{"compound": "amorphous InGaO_x (In/Ga = 3/1)", "system": "O atom (neighbours In at 2.04 Å (which has 4 O), In at 2.12 Å (5 O), In at 2.22 Å (6 O); 2.57 Å from the defect) at an O vacancy (charge +1; the missing O was bonded to 3 In and 1 Ga; nearest metals Ga at 1.9 Å, In at 2.1 Å, In at 2.4 Å, In at 2.5 Å and In at 3.7 Å)", "method": "LAK on r2SCAN geometries", "remark": "a learned potential made the glass; this form is never the stable one in HSE06", "s contribution to the local spin moment in the PAW sphere [electrons]": 0.006, "p contribution to the atom's net spin in its projector augmented-wave (PAW) sphere [electrons]": 0.068}
{"compound": "In-Ga-Zn oxide (amorphous, 2:2:1 metal atomic ratio)", "system": "In atom (bonded to 6 O; 3.54 Å from the defect) at interstitial H (charge -1; as H on metal; nearest metals Ga at 1.6 Å, Ga at 2.4 Å, Zn at 2.5 Å, Zn at 3.0 Å and In at 3.5 Å)", "method": "DFT-r2SCAN", "remark": "such values missed their lab check, which had only other elements; a learned potential made the glass; usually not the lowest form at this charge; includes a lasting rearrangement of the glass", "¹¹⁵In quadrupolar coupling constant C_Q [MHz]": 282, "η_Q": 0.65}
{"compound": "SiFI3 on (110)-oriented tetragonal MoSi2 with a mixed Mo/Si terminating layer", "method": "detailed balance with unit sticking on r2SCAN+rVV10//rev-vdW-DF2", "remark": "the same calculation in rev-vdW-DF2 missed its lab check on binding energies", "common logarithm of the desorption rate coefficient k_des in s⁻¹ at 200 °C": -14.0, "common logarithm of the desorption rate coefficient k_des in s⁻¹ at 300 °C": -8.6, "common logarithm of the desorption rate coefficient k_des in s⁻¹ at 400 °C": -4.8}
{"compound": "wurtzite ZnO", "space_group": "P63mc", "system": "interstitial Cu, charge +1, no free-carrier scattering, 1e20 defects/cm³", "method": "r2SCAN + T-matrix and Boltzmann transport", "remark": "this method missed its lab check on dopants that give free carriers; the defect's scattering is probably a little low; the longest shear waves are probably too slow", "average rate of phonon scattering by defects at 0.5 THz [ns⁻¹]": 0.063, "average rate of phonon scattering by defects at 1 THz [ns⁻¹]": 1.0}
{"compound": "the gas-phase dissociative electron attachment e⁻ + AlMe2(OtBu) → AlMe(OtBu)⁻ + CH3", "method": "r2SCAN-D4//ωB97X-D3(BJ)", "remark": "not checked against measurements", "thermodynamic threshold energy at 0 K [eV]": 2.33}
{"compound": "gaseous NiCp2", "system": "name: bis(cyclopentadienyl)nickel", "method": "binary-encounter-Bethe (BEB) theory on Hartree-Fock orbitals with an ωB97M-V threshold", "remark": "not checked against measurements; its ionization threshold is unsure; Hartree-Fock's electronic state may differ from DFT's", "⟨σ_ion v⟩ for Maxwellian electrons at kT_e = 2 eV [m³/s]": 1.4e-15, "⟨σ_ion v⟩ for Maxwellian electrons at kT_e = 3 eV [m³/s]": 7.8e-15, "⟨σ_ion v⟩ for Maxwellian electrons at kT_e = 5 eV [m³/s]": 3.9e-14, "⟨σ_ion v⟩ for Maxwellian electrons at kT_e = 10 eV [m³/s]": 1.8e-13}
{"compound": "hydrogenated amorphous silicon carbonitride (SiCN:H) with 39% H (modelled as Si36N22C28H54)", "system": "one H2O molecule, at one cell's bottleneck, centred 2 Å from the nearest atom of the undisturbed glass, closest contact H to H 1.92 Å", "method": "transition-state theory on r2SCAN+rVV10", "remark": "not checked against measurements; the glass is a bond-switching model; may hold only below about 10^3 Pa; for the intact gas, which may also react with the glass; uncertain by an order of magnitude or more; a real film may be far more permeable", "log10 of that cell's dilute-gas permeability in mol/(m s Pa) at 25 °C": -12.5}
{"compound": "clean GaAs(001)-c(4×4)β", "system": "reaction Si2H6(g) → SiH3* + SiH3* (dissociative adsorption) at the two atoms of one dimer (bare As and bare As), the dimer is the middle one of its block, 1.28 nm² cell", "method": "r2SCAN+rVV10", "remark": "other bonds change too", "zero-point correction to ΔE_rxn, from the separated reactants to the product [eV]": 0.03}
{"compound": "Pca2₁ ZrO2 with La on 6.25% and Ta on 6.25% of the cation sites", "system": "(001) thin film under 0% epitaxial strain, equal biaxial, one Zr28La2Ta2O64 SQS supercell, single-domain, Cartesian 1 along the longest lattice vector of the polar cell, 3 along +P with fluorite as the zero of polarization", "method": "DFT (LDA)", "remark": "not checked against measurements", "piezoelectric stress coefficient e33 [C/m2]": -1.97, "piezoelectric stress coefficient e31 [C/m2]": -1.33, "piezoelectric stress coefficient e32 [C/m2]": -1.60, "piezoelectric stress coefficient e15 [C/m2]": -0.16, "piezoelectric stress coefficient e24 [C/m2]": 0.85}
{"compound": "gaseous Ti(NMe2)2(OH)2", "system": "name: bis(dimethylamido)dihydroxotitanium", "method": "ωB97X-D3(BJ)", "∠(N–Ti–O)_max [deg]": 111, "O–Ti–O angle [deg]": 113}
{"compound": "cubic ruthenium monoaluminide", "space_group": "No. 221", "system": "free-standing 0.78 nm thick (111) film, 9 atomic layers, Al-terminated on both sides, ordered Cl adlayer of 6.5 atoms/nm² on the top surface, T = 300 K, transport along [10-1], projected onto atomic spheres", "method": "DFT-r2SCAN", "ballistic conductance projected onto layer 6 from the top (Ru), normalised to the total [%]": 14.5, "ballistic conductance projected onto layer 7 from the top (Al), normalised to the total [%]": 0.9, "ballistic conductance projected onto layer 8 from the top (Ru), normalised to the total [%]": 30.1, "ballistic conductance projected onto layer 9 from the top (Al), normalised to the total [%]": 2.6}
{"compound": "B on Si's site near the interface of SiO2 on Si(001)", "system": "3.7 Å deep in Si, measured from interface 1", "method": "HISS", "remark": "one site in one model; shallow levels aren't counted", "charge state stable for all Fermi levels in the Si band gap [e]": -1}